First-principles data

Crystal, Space group, Method, Result
NbZn2Al, #123, anisotropic Eliashberg theory in r2SCAN, "anisotropic Eliashberg Tc (r2SCAN, with any spin-orbit correction) 0.0 K"
BaAlBO4, #8, hybrid DFT (HSE06), enthalpy of formation -2.96 eV atom⁻¹
hafnium germanate, #88, hybrid DFT (HSE06), calculated minimum vertical gap between the valence and conduction bands 6.36 eV
RuAsP, P2/m, ensemble Monte Carlo (on r2SCAN's valleys corrected by HSE06), electron drift velocity reduction from E_peak to 2E_peak 14 %; maximum electron drift velocity 1.01 10⁷ cm/s; field strength at which the electron drift velocity rises to 90% of its maximum 58 kV/cm; Monte Carlo electron mobility along the field 330 cm2/V·s; mean electron energy ⟨E⟩ (F = 100 kV/cm) 0.163 eV; mean electron velocity over the first 50 nm of travel (E = 100 kV/cm) 1.11 10⁷ cm/s